Calculated properties

Compound; Case; Theory; Remark; Result
reaction ReS⁺(g) → Re(g) + S⁺(g); -; ωB97M-V//ωB97X-D3(BJ); not checked against measurements; dissociation energy at 0 K 5.87 eV
aqueous cleavage of the Si-Si bond of Si(OSiH3)3-SiH3 (a cluster model of silicon under its native oxide) by F⁻; 3 further explicit waters, etchant at 1 mol/L, associative path; ωB97M-V/C-PCM//B3LYP-D4; "this method missed its lab check; the change with temperature is unreliable"; log10 of the Eyring rate per bond in s⁻¹ (80 °C, 1 mol/L of etchant) 1.9
amorphous gallium zinc oxide with an atomic Ga:Zn ratio of 5:1; O atom (bonded to 2 Ga and 1 Zn at 1.87 to 1.88 Å), defect-free, quenched sample 2; LAK on r2SCAN geometries; "such values missed their lab check; a learned potential made the glass"; quadrupole coupling C_Q of ¹⁷O 5.04 MHz
the reaction HCl* → Cl* + H* on Sc/Si-terminated ScSi(010) (axes c < a < b); -; rev-vdW-DF2; "this method missed its lab check; probably too high; no saddle, as the path falls straight to the products; a reactant or product has no intact minimum"; energy of the proposed path's top relative to the gas-phase reactant -0.54 eV